First-principles data

alpha-Al$_2$O$_3$ (R$\bar{3}$c, #167), Ta$_{Al}$, charge -1, spin 3/2, about C3 symmetry, nucleus: O with 3 Al at 1.81 to 1.99 Å and 1 Ta at 2.16 Å, 2.16 Å from the atom with the most spin, mean of 3 alike / PBEsol on HSE06 geometries / isotropic hyperfine interaction with the oxygen-17 nucleus -1.96 MHz / axial component of the ¹⁷O hyperfine tensor, (A∥ − A$_{iso}$)/2 1.47 MHz / C$_Q$(¹⁷O) 2.27 MHz / spin density integrated over the atom's Voronoi cell 0.097 electrons
monoclinic HfO$_2$ (P2$_1$/c, #14), Sn$_{Hf}$-O$_{i}$ associate, charge -1, spin 1/2, about C1 symmetry, nucleus: O with 1 O at 2.04 Å and 3 Hf at 2.08 to 2.20 Å, 2.04 Å from the atom with the most spin / hybrid DFT (HSE06) (remark: this charge is never the stable one) / isotropic hyperfine interaction with the oxygen-17 nucleus -53.2 MHz / axial component of the ¹⁷O hyperfine tensor, (A∥ − A$_{iso}$)/2 -63.8 MHz / C$_Q$(¹⁷O) -3.99 MHz / asymmetry of the EFG tensor 0.38 / spin density integrated over the atom's Voronoi cell 0.376 electrons / s-orbital spin population in the atom's PAW sphere 0.009 electrons
monoclinic ZrO$_2$, Sc$_{Zr}$, charge +1, spin 1, about C1 symmetry, nucleus: O with 3 Zr at 2.05 to 2.22 Å, 4.08 Å from the atom with the most spin / hybrid DFT (HSE06) (remark: a lower, rearranged state exists) / isotropic hyperfine interaction with the oxygen-17 nucleus -9.28 MHz / axial component of the ¹⁷O hyperfine tensor, (A∥ − A$_{iso}$)/2 -8.19 MHz / C$_Q$(¹⁷O) -1.99 MHz / asymmetry of the EFG tensor 0.69 / spin density integrated over the atom's Voronoi cell 0.095 electrons / s-orbital spin population in the atom's PAW sphere 0.003 electrons
rutile GeO$_2$, Zn$_{Ge}$, charge -1, spin 1/2, about D2h symmetry, nucleus: O with 3 Ge at 1.87 to 1.91 Å, 4.43 Å from the atom with the most spin, mean of 8 alike / hybrid DFT (HSE06) / isotropic hyperfine interaction with the oxygen-17 nucleus -1.44 MHz / axial component of the ¹⁷O hyperfine tensor, (A∥ − A$_{iso}$)/2 -2.41 MHz / C$_Q$(¹⁷O) 7.90 MHz / asymmetry of the EFG tensor 0.11 / spin density integrated over the atom's Voronoi cell 0.012 electrons / p-orbital spin population in the atom's PAW sphere 0.011 electrons
ordered Hf$_{0.5}$Zr$_{0.5}$O$_2$ (Pc, #7), C$_{O}$-La$_{Zr}$ associate, polar orthorhombic phase, Hf and Zr in alternate (001) planes, charge 0, spin 1/2, on the O site with 1 Hf and 2 Zr at a mean 2.11 Å, about C1 symmetry, nucleus: O with 2 Hf at 2.15 to 2.18 Å and 2 Zr at 2.15 to 2.36 Å, 2.55 Å from the atom with the most spin / hybrid DFT (HSE06) / isotropic hyperfine interaction with the oxygen-17 nucleus -18.9 MHz / axial component of the ¹⁷O hyperfine tensor, (A∥ − A$_{iso}$)/2 -5.00 MHz / spin density integrated over the atom's Voronoi cell 0.033 electrons / s-orbital spin population in the atom's PAW sphere 0.002 electrons / p-orbital spin population in the atom's PAW sphere 0.023 electrons
low quartz (SiO$_2$), S$_{O}$-Sn$_{Si}$ associate, charge -1, spin 1/2, about C1 symmetry, nucleus: O with 1 Si at 1.58 Å and 1 Sn at 1.98 Å, 1.98 Å from the atom with the most spin / DD-PBE0 on HSE06 geometries / isotropic hyperfine interaction with the oxygen-17 nucleus -35.9 MHz / axial component of the ¹⁷O hyperfine tensor, (A∥ − A$_{iso}$)/2 -5.46 MHz / C$_Q$(¹⁷O) -4.54 MHz / spin density integrated over the atom's Voronoi cell 0.032 electrons
wurtzite ZnO (P6$_3$mc, #186), Pt$_{Zn}$, charge -1, spin 1/2, about Cs symmetry, nucleus: O with 3 Zn at 1.95 Å and 1 Pt at 2.29 Å, 2.29 Å from the atom with the most spin / PBEsol on HSE06 geometries / isotropic hyperfine interaction with the oxygen-17 nucleus -100 MHz / axial component of the ¹⁷O hyperfine tensor, (A∥ − A$_{iso}$)/2 -22.7 MHz / C$_Q$(¹⁷O) -2.56 MHz / spin density integrated over the atom's Voronoi cell 0.153 electrons
beta-Ga2O3 (C2/m), S on O's site next to Zn on Ga's site, charge 0, spin 1/2, on the Ga site with 4 O at a mean 1.84 Å and the O site with 3 Ga at a mean 1.91 Å, about Cs symmetry, nucleus: O with 2 Ga at 1.81 to 1.87 Å and 1 Zn at 1.87 Å, 3.02 Å from the atom with the most spin, mean of 2 alike / PBEsol on HSE06 geometries (remark: this charge is never the stable one) / isotropic hyperfine interaction with the oxygen-17 nucleus -6.59 MHz / axial component of the ¹⁷O hyperfine tensor, (A∥ − A$_{iso}$)/2 -8.96 MHz / C$_Q$(¹⁷O) 5.75 MHz / spin density integrated over the atom's Voronoi cell 0.055 electrons
zircon-type HfSiO$_4$, N$_{O}$-Y$_{Hf}$ associate, charge 0, spin 1, about Cs symmetry, nucleus: O with 1 Si at 1.60 Å and 2 Hf at 2.12 to 2.27 Å, 2.7 Å from the atom with the most spin, mean of 2 alike / r²SCAN on HSE06 geometries (remark: in a test radical the isotropic part was over 25% off the all-electron value) / isotropic hyperfine interaction with the oxygen-17 nucleus -2.51 MHz / axial component of the ¹⁷O hyperfine tensor, (A∥ − A$_{iso}$)/2 -3.51 MHz
cubic MgO (Fm$\bar{3}$m, #225), Li$_{Mg}$-V$_{Mg}$ associate, charge 0, spin 1/2, about C2v symmetry, nucleus: O with 5 Mg at 2.00 to 2.06 Å, 3.07 Å from the atom with the most spin, mean of 2 alike / DD-PBE0 on HSE06 geometries / isotropic hyperfine interaction with the oxygen-17 nucleus -2.81 MHz / axial component of the ¹⁷O hyperfine tensor, (A∥ − A$_{iso}$)/2 -1.97 MHz / C$_Q$(¹⁷O) 1.08 MHz / spin density integrated over the atom's Voronoi cell 0.010 electrons
rutile TiO$_2$ (P4$_2$/mnm, #136), Mo$_{Ti}$, charge 0, spin 1, about C2h symmetry, nucleus: O with 2 Ti at 1.96 to 2.00 Å and 1 Mo at 1.97 Å, 1.97 Å from the atom with the most spin, mean of 2 alike / DD-PBE0 on HSE06 geometries / isotropic hyperfine interaction with the oxygen-17 nucleus 2.14 MHz / axial component of the ¹⁷O hyperfine tensor, (A∥ − A$_{iso}$)/2 -3.44 MHz / C$_Q$(¹⁷O) -1.19 MHz / spin density integrated over the atom's Voronoi cell 0.033 electrons